Simulation summary

Task: estimate the r²SCAN result for a (1 0 0)-oriented surface of monoclinic TaNbWMo3 (space group P2_1/m) (13.5 Å slab).
Answer: surface energy 3.0 J/m2

Q: What does GGA-PBEsol give for the (100) surface of PbSn2Te3 (space group Immm) (9.0 Å film)?
A: The surface energy is 0.3 J/m2.